Calculated properties

Crystal & Symmetry & Case & Theory & T$_{C}$^MFA (total-energy mapping) [K] \\
\hline
rhombohedral CrCoO$_{3}$ & #161 & transition: Curie & r2SCAN+rVV10 fit to orders, mean field & 171 \\
MgV3O6 & P1 & transition: Curie & r2SCAN+U fit to orders, mean field & 226 \\
triclinic Cr$_{4}$K$_{3}$F$_{12}$ & #1 & transition: Curie & r2SCAN+U fit to orders, mean field & 404 \\